First-principles data

- amorphous multicomponent oxide with In, Ga and Zn cations in a mole ratio of 1:4:1, O atom (bonded to 1 In and 2 Ga; 2.44 Å from the defect) at an O vacancy holding one H (charge +1; as H on metal; the missing O was bonded to 2 Ga and 1 Zn; nearest metals Ga at 1.7 Å, Ga at 2.2 Å, Zn at 2.7 Å, Ga at 2.9 Å and Ga at 3.5 Å): LAK on r²SCAN geometries (remark: such values missed their lab check; a learned potential made the glass) NQCC C_Q for ¹⁷O 4.56 MHz
- dissociation of adsorbed MoBr4 into MoBr3* and Br* on Si-terminated MoSi2(112) (tetragonal phase) bearing 4.0 N(CH3)2 per nm², 1.24 nm² cell: RPBE//rev-vdW-DF2 (remark: the surface itself rearranges; the layer rearranges into a higher form than its reference, and a lower one may exist; the path may rise further; only an estimate, as no saddle converged) TS energy vs. gas-phase reactant 4.10 eV
- diamond cubic Si, Ga_Si-Te_Si, charge 0, spin 1/2, about C3v symmetry, nucleus: Si with 4 Si at 2.36 Å, 4.48 Å from the atom with the most spin, mean of 3 alike, the lower in isotropic coupling's size of 2 such: HSE06 hybrid DFT (remark: the cell is far too small for this state; sensitive to the k-mesh; the isotropic part lacks core polarization) smallest-magnitude principal value of the ²⁹Si hyperfine tensor -13.0 MHz, ²⁹Si principal hyperfine coupling constant (intermediate in magnitude) -13.0 MHz, largest-magnitude principal value of the ²⁹Si hyperfine tensor -13.5 MHz
- gas-phase reaction Ni(CH2CHCH2)Cp + BCl3 → NiCpCl + BCl2CH2CHCH2: transition-state theory with Eckart tunneling on r²SCAN-D4//ωB97X-D3(BJ) (remark: not checked against measurements; spin-contaminated; needs a change of spin, so may be far slower) log10 k_HPL (singlet pathway, T = 100 °C, k in cm³/molecule/s) -22.5, log10 k_HPL (singlet pathway, T = 200 °C, k in cm³/molecule/s) -20.9, log10 k_HPL (singlet pathway, T = 300 °C, k in cm³/molecule/s) -19.9, log10 k_HPL (singlet pathway, T = 400 °C, k in cm³/molecule/s) -19.1
- gaseous Mo((CH3)3CN)2(N(CH3)2)Cl: ωB97X-D3(BJ) μ_tot 4.26 D
- clean Rh(111) surface, C atom (bonded to H, 2 C and Pt) of intact adsorbed Pt(MeCp)Me3, coverage 1.01 per nm²: PBEsol ΔSCF on r²SCAN+rVV10 geometries (remark: its lab check passed, but had no case like this; partly dissociated, with a bond stretched by over 18%) C 1s BE (vs. EF, one-point calibration to experiment) 283.60 eV
- crystalline Si3Ge (P-4m2) with 1.9×10²⁰ cm⁻³ of B impurities at 0.521% Si-site occupancy, ordered alloy, periodic array of neutral dopants, site beside 4 Si, at the undoped r2SCAN lattice, site symmetry -42m, no spin-orbit coupling: TASK on r²SCAN geometries (remark: not checked against measurements; another form is close in energy, and other methods may prefer it) Ec(0.33 of Γ→Z) − E_CBM in the undoped host 0.254 eV, change in the conduction valley energy at 0.33 of the Γ→Z path relative to the band edge due to doping 0.009 eV
- amorphous SiO2 with 4.1 F per nm², ligand transfer F* + HBr → Br* + HF, which hands Br to a top Si atom (originally bonded to 3 O and 1 F), 1.45 nm² cell: r²SCAN+rVV10 (remark: one patch of a glass that a learned potential made; the surface is metastable, as it has a lower form) zero-point vibrational energy correction to the barrier from the adsorbed state -0.01 eV, zero-point contribution to the energy of the transition state above the separated reactants 0.02 eV, zero-point energy contribution to the adsorption energy prior to reaction 0.03 eV, zero-point energy correction to the reaction energy, from separated reactants to separated products 0.03 eV
- bare GaAs(110), surface Ga atom (bonded to 3 As, and to N of the adsorbate; 0.2 Å below the adsorbate-free surface's top heavy atom) beside intact adsorbed ZrCp(NMe2)3, coverage 0.74 per nm²: HSE06 ΔSCF on r²SCAN+rVV10 geometries (remark: its lab check passed, but had no case like this; its calibration, in a metal, may not carry over) Ga 2p3/2 binding energy (referenced to the vacuum level of the adsorbate-free surface, calibrated to one measured line) 1121.65 eV
- aqueous cleavage of the Zn-O bond of Zn(OH)(H2O)2-OIn(OH)2(H2O) (a cluster model of an oxide of In, Ga, Zn or Sn, such as IGZO or ITO) by H2O2 (keeping its O-O bond), 3 further explicit waters, etchant at 1 mol/L, a path on which the metal first binds the new group: PBE0-D3(BJ)/SMD//B3LYP-D4 (remark: this method missed its lab check; the metal has fewer neighbors than in many solids, so may react far more easily than its film; the metal may hold too few waters; ωB97M-V's barriers on metals are below measured ones; forms with a further bridge, which can be much lower, were left out) maximum Gibbs energy rise from the reactants or any minimum to a later transition state at 25 °C 31.6 kJ/mol, log10 of the reaction rate per bond in 1/s from the Eyring equation at 25 °C with 1 M etchant 7.2
- adsorbed SiH3(NiPr2) on fluorinated bixbyite-phase In2O3(111) with a bridging F density of 3.4 nm⁻², coverage 0.56 per nm², intact: RPBE-D3//r²SCAN+rVV10 (remark: not checked against measurements; at best metastable, as a reacted form is lower in r2SCAN+rVV10; a bond of the surface opens) E_slab+ads − E_slab − E_ads,free -0.67 eV
- alpha-Al2O3 (R-3c), Ag on Al's site, net spin 1 μB at charge +1 and 2 μB at charge 0: r2SCAN meta-GGA (remark: such values missed their lab check) Franck–Condon relaxation energy in charge state +1 after a vertical transition from charge state 0 0.83 eV, Huang–Rhys factor on the q = +1 potential energy surface, starting from the q = 0 structure 12, effective phonon frequency ħΩ for charge state +1 in the +1/0 configuration coordinate diagram 52 meV, Franck–Condon relaxation energy in charge state 0 after a vertical transition from charge state +1 1.00 eV, Huang–Rhys factor on the q = 0 potential energy surface, starting from the q = +1 structure 14, effective phonon frequency ħΩ for charge state 0 in the +1/0 configuration coordinate diagram 56 meV
- a single Ta adatom on bare β-Si3N4(0001), unreacted with the surface: HSE06+D3(BJ)//r²SCAN+rVV10 (remark: the same calculation in r2SCAN+rVV10 missed its lab check; the intact adatom is only metastable; the surface is metastable, as it has a lower form) energy released on adsorbing a free atom from vacuum (positive if exothermic) 8.21 eV
- graphene with an adsorbed W_4 cluster, lowest form found, unreacted with the surface: rev-vdW-DF2 (remark: the same calculation in r2SCAN+rVV10 missed its lab check) energy gain per atom on clustering of isolated adatoms (positive if clustering is favourable) 4.00 eV, detachment energy of one atom to an isolated adatom 5.76 eV, energy per metal atom referenced to the bulk phase of the metal 4.03 eV, average energy per atom needed to remove all atoms of the cluster from the surface to vacuum as free atoms 4.70 eV, E_frag (2 + 2 atoms, fragments adsorbed) 5.98 eV
- amorphous multicomponent oxide with In, Ga and Zn cations in a mole ratio of 1:3:6, Ga atom (bonded to 4 O; 3.08 Å from the defect) at an O vacancy with one H 2.3 Å away (charge -1; as H on metal; the missing O was bonded to 1 Ga and 3 Zn; the metals nearest to the vacant site are Ga at 1.5 Å, Zn at 1.7 Å, Zn at 1.7 Å, Zn at 2.6 Å and In at 3.4 Å): HSE06 on r²SCAN geometries (remark: such values missed their lab check; a learned potential made the glass; metals trap two of the electrons, and in HSE06 such forms are almost never as stable as charge +1) gallium-71 quadrupolar coupling C_Q -17.1 MHz
- gas-phase dissociative ionization e⁻ + SbMe2(tBu) → SbMe(tBu)⁺ + CH3 + 2 e⁻: ωB97M-V//ωB97X-D3(BJ) (remark: not checked against measurements) thermochemical onset at 0 K 9.70 eV
- amorphous-phase GeO2, one HF molecule, at one cell's bottleneck, centred 3.02 Å from the nearest atom of the undisturbed glass, closest contact H to O 2.35 Å: r²SCAN+rVV10 (remark: not checked against measurements; a learned potential made the glass; a lower path may be missing) permeation activation energy EP (maximum along the most favorable pathway through the glass, measured from the free gas) -0.29 eV, percolation barrier for diffusion through the glass, measured from the deepest site 0.41 eV, change in the permeation barrier due to zero-point motion 0.03 eV
- gaseous Zr(NH2)(NMe2)2, name: amidobis(dimethylamido)zirconium: binary-encounter-Bethe (BEB) theory on G0W0 levels//ωB97X-D3(BJ) (remark: not checked against measurements) electron-impact ionization rate constant (Maxwellian EEDF, Te = 2 eV) 2.7e-15 m³/s, electron-impact ionization rate constant (Maxwellian EEDF, Te = 3 eV) 1.2e-14 m³/s, electron-impact ionization rate constant (Maxwellian EEDF, Te = 5 eV) 5.2e-14 m³/s, electron-impact ionization rate constant (Maxwellian EEDF, Te = 10 eV) 2.2e-13 m³/s
- clean AlN(10-10), ordered monolayer of the phosphonic acid C12H24F3O3P (R-PO(OH)2 → RPO3H* + H*, R = 12,12,12-trifluorododecyl, H* on a surface anion), 2.59 molecules per nm², 2 per cell: rev-vdW-DF2 (remark: protons moved, so the layer isn't quite the equation's product) no. of gauche bonds in tails 0 per cell, average number of molecule–surface bonds 2 per molecule, mean d(O_mol–Al_surf) 1.75 Å
- amorphous multicomponent oxide with In, Ga and Zn cations in a mole ratio of 10:1:1, Ga atom (neighbours O at 1.92, 1.95, 1.99 and 2.00 Å; H at 1.63 Å; nearest metal In at 3.23 Å; 1.63 Å from the defect) at interstitial H (charge -1; as H on metal; nearest metals Ga at 1.6 Å, In at 2.9 Å, In at 3.1 Å, Zn at 3.2 Å and In at 3.3 Å): LAK ΔSCF on r²SCAN geometries (remark: not checked against measurements; a learned potential made the glass; the structure isn't a minimum in HSE06; usually not the lowest form at this charge; without the cell's charged background, about 0.2 eV higher per unit of positive charge) Ga 2p core-level shift (CLS) from the mean Ga binding energy in the pristine film -0.18 eV
- single Nb adatom on clean MgO(100): HSE06+D3(BJ)//r²SCAN+rVV10 (remark: the same calculation in r2SCAN+rVV10 missed its lab check on metal adatoms) adsorption energy referenced to the isolated gas-phase atom (negative if bound) -1.821 eV
- Zr (P63/mmc), Be solute: r2SCAN meta-GGA (remark: this method missed its lab check) equilibrium Ea for interstitial diffusion, from the ground-state site 1.30 eV
- reaction Zn(C2H5)2(g) + 1/3 [CuI]3(g) → Cu(s) + Zn(C2H5)I(g) + 1/2 C2H4(g) + 1/2 C2H6(g): RPBE//rev-vdW-DF2 (remark: this method missed its lab check, putting depositions too far uphill) reaction energy without zero-point or thermal corrections -0.83 eV, free energy of reaction, ΔGr, at 200 °C and a partial pressure of 1 bar for each gas -1.23 eV, free energy of reaction, ΔGr, at 300 °C and a partial pressure of 1 bar for each gas -1.30 eV, free energy of reaction, ΔGr, at 400 °C and a partial pressure of 1 bar for each gas -1.38 eV
- Ir(111) with a quarter monolayer of O adsorbed at fcc hollows in a (2×2) pattern, O atom (in C3CoNO4; bonded to C; O-C 1.17 Å) of reacted Co(CO)3(NO) (split into C2CoNO3 (on Ir) and CO (on Ir and O)), coverage 0.98 per nm²: PBEsol ΔSCF on r²SCAN+rVV10 geometries (remark: not checked against measurements; other products may be lower) O 1s binding energy shift relative to O bonded to C in gas-phase Co(CO)3(NO) (work function of the adsorbate-free surface added) -3.25 eV
- amorphous indium-gallium oxide (1:2 In:Ga), Ga atom (neighbours O at 1.83, 1.96, 2.05 and 2.07 Å; H at 1.68 Å; nearest metal Ga at 2.94 Å; 1.68 Å from the defect) at an O vacancy holding two H (charge 0; as two H on metals; the missing O was bonded to 1 In and 2 Ga; nearest metals Ga at 2.0 Å, Ga at 2.2 Å, In at 2.3 Å, Ga at 2.8 Å and Ga at 3.5 Å): r²SCAN ΔSCF (remark: not checked against measurements; a learned potential made the glass) Ga 2p core-level shift (CLS) from the mean Ga binding energy in the pristine film -0.06 eV
- amorphous InGaZnO4 generated with a cooling rate of 270 K/ps, H atom (neighbours Ga at 1.53 Å (which has 3 O); nearest O at 2.58 and 2.63 Å) at an O vacancy with one H 4.6 Å away (charge +1; as H on metal; the missing O was bonded to 1 In and 3 Zn; the metals nearest to the vacant site are Zn at 1.9 Å, Zn at 2.3 Å, In at 2.6 Å, Zn at 2.9 Å and Ga at 3.2 Å): r2SCAN meta-GGA (remark: such values missed their lab check, which had only other elements; a learned potential made the glass; includes a lasting rearrangement of the glass) nuclear quadrupole coupling constant C_Q of ²H 0.089 MHz, EFG asymmetry parameter η 0.01
- amorphous In-Ga-Zn oxide (In:Ga:Zn = 1:2:1), O atom (neighbours Zn at 1.96 Å (which has 4 O), Ga at 1.97 Å (5 O), Ga at 1.97 Å (5 O); 2.56 Å from the defect) at an O vacancy holding one H (charge +1; as H on metal; the missing O was bonded to 1 In and 2 Zn; nearest metals Zn at 1.9 Å, In at 1.9 Å, Zn at 1.9 Å, Ga at 3.5 Å and Ga at 3.7 Å): HSE06 on r²SCAN geometries (remark: such values missed their lab check; a learned potential made the glass; includes a lasting rearrangement of the glass) NQCC C_Q for ¹⁷O 5.47 MHz, EFG asymmetry parameter η 0.41
- polar orthorhombic (Pca21) Hf0.5Zr0.5O2 with uncompensated vacancies on 1.56% of the O sites, (001) film at 0% biaxial strain, one quasi-random Hf16Zr16O63 cell, uniform polarization reversal with oxygen crossing the cation planes, through Pbcm: HSE06 on r²SCAN+rVV10 geometries calculated electronic band gap (at the transition state) 2.8 eV
- Ga-vacancy defect near the interface of a pseudomorphically strained Al0.25Ga0.75N epilayer on GaN(0001), 4.2 Å into the GaN from interface 2, the N face, (000-1), of GaN against Al0.25Ga0.75N, at a site bonded to 4 N, Fermi level at the VBM of GaN, against α-Ga: HISS (remark: one site in one model; the defect moves or rebonds away from this site; includes a wider rearrangement of the stack; a hybrid's energy for a metal is a doubtful reference; not checked against measurements) formation energy (q = +3) 4.86 eV
- isolated Bi(ads) at step B (triangular microfacet) of Pd(111): transition-state theory on r²SCAN+rVV10 with PBEsol's prefactor (remark: this method missed its lab check on barriers; the program warned about an electronic state; the slab's magnetism may be an artefact) per-path rate constant for interlayer hopping down the step at 25 °C 0.0013 s⁻¹, per-path rate constant for interlayer hopping down the step at 100 °C 1.3 s⁻¹, per-path rate constant for interlayer hopping down the step at 250 °C 3800 s⁻¹, per-path rate constant for interlayer hopping down the step at 400 °C 310000 s⁻¹
- CMo2 (Pbcn), Si_C center, rich limits set by the pure elements or spontaneous vacancies, ignoring other compounds: RPBE on r²SCAN geometries (remark: not checked against measurements) heat of solution of bulk silicon at the Mo-rich limit 2.55 eV, heat of solution of bulk silicon at the C-rich limit 3.10 eV
- B-doped AlN (P63mc, 2.78% of Al sites substituted, 1.3×10²¹ cm⁻³), periodic array of neutral dopants, at the undoped r2SCAN lattice, no spin-orbit coupling: HSE06 on r²SCAN geometries (remark: not checked against measurements) number of delocalized host-band carriers per dopant atom 0.00, calculated undoped band-gap energy Eg0 5.582 eV, calculated E_LUMO − E_HOMO of the doped cell over the sampled k-points 5.457 eV